First-principles data

Compound, Space group, System, Method, Remark, Result
niobium disilicide, P6222, "interstitial P atom, ground-state configuration, P adjacent to 4 Si and 4 Nb, for PH3 reacting to give dissolved P and free H2", RPBE on rescaled r²SCAN geometries, not checked against measurements, heat of solution without zero-point correction 3.18 eV; impurity solution energy after r2SCAN zero-point correction 3.02 eV
hexagonal lanthanum oxide, -, "Ti substituting for La, charge +2, spin 1/2, about Cs symmetry, nucleus: Ti with 4 O at 1.82 to 1.84 Å, part of the defect, 3.32 Å from the atom with the most spin", HSE06, transition-metal guests' couplings missed their lab check, isotropic hyperfine parameter a for ⁴⁷Ti 0.77 MHz; ⁴⁷Ti anisotropic hyperfine coupling b (A∥ = a + 2b) -0.09 MHz
N_O near the a-Al2O3/a-InGaZnO4 interface, -, "d = 0.4 Å from interface 2 into a-Al2O3, first shell 2 Al / 2 In", HISS, one site in one model; a metastable level in HSE06; includes a wider rearrangement of the stack; the same calculation in HSE06 missed its lab check, "ε(+2/+1) − E_VBM, a-InGaZnO4 2.91 eV; ε(+1/0) − E_VBM, a-InGaZnO4 2.54 eV"
O-vacancy center near the dielectric/semiconductor interface of HfO2/SiO2/s-Si0.75Ge0.25(001) (strained to Si), -, "0.3 Å into the Si0.75Ge0.25 from interface 1, the upper (001) face of Si0.75Ge0.25 against SiO2, total charge 0, reaction: Si-Si + H2 → Si-H + H-Si", HSE06, one path at one site in one model; not checked against measurements, ΔE‡ (forward) 2.41 eV; activation energy of the reverse reaction 1.66 eV; reaction energy (negative = exothermic) 0.75 eV
amorphous In-Ga-Zn oxide (In:Ga:Zn = 5:1:6), -, "In atom (bonded to 6 O; 3.24 Å from the defect) at an O vacancy with one H 3.3 Å away (charge -1; as H on metal; the missing O was bonded to 2 In and 2 Zn; the metals nearest to the vacant site are In at 1.6 Å, Zn at 1.8 Å, Zn at 2.0 Å, Zn at 2.3 Å and Zn at 3.6 Å)", LAK on r²SCAN geometries, "such values missed their lab check, which had only other elements; a learned potential made the glass; it may ionize in a larger cell; metals trap two of the electrons, and in HSE06 such forms are almost never as stable as charge +1", ¹¹⁵In nuclear quadrupole coupling constant (C_Q) -127 MHz
wurtzite GaN, P63mc, "Be on Ga's site next to a vacancy of N, charge +1, spin 1/2, about C3v symmetry, nucleus: N with 1 Be at 1.71 Å and 3 Ga at 1.94 to 1.97 Å, 3.3 Å from the atom with the most spin, mean of 3 alike", HSE06, this charge is never the stable one, smallest-magnitude principal value of the ¹⁴N hyperfine tensor 1.11 MHz; ¹⁴N A-tensor eigenvalue of intermediate magnitude 1.12 MHz; largest-magnitude principal value of the ¹⁴N hyperfine tensor 2.18 MHz; core polarisation term of the ¹⁴N isotropic HFCC -0.25 MHz
wurtzite aluminum nitride, P63mc, "Ca-Li pair (Ca(Al)–Li(Al)), charge -2, spin 1/2, about Cs symmetry, nucleus: Ca with 5 N at 2.16 to 2.78 Å, part of the defect, 2.16 Å from the atom with the most spin", DD-PBE0 on HSE06 geometries, the isotropic part lacks core polarization, a_iso for calcium-43 -21.8 MHz; anisotropic ⁴³Ca hyperfine constant b (A∥ = a + 2b) -7.28 MHz
a-InGaZnO (In:Ga:Zn = 1:1:4), -, "In atom (bonded to 5 O; 3.85 Å from the defect) at an O vacancy holding one H (charge -1; as H on metal; the missing O was bonded to 1 Ga and 2 Zn; nearest metals Zn at 1.4 Å, Ga at 1.8 Å, Zn at 2.0 Å, Zn at 3.4 Å and In at 3.6 Å)", HSE06 on r²SCAN geometries, "such values missed their lab check, which had only other elements; a learned potential made the glass; it may ionize in a larger cell; metals trap two of the electrons, and in HSE06 such forms are almost never as stable as charge +1", ¹¹⁵In nuclear quadrupole coupling constant (C_Q) -198 MHz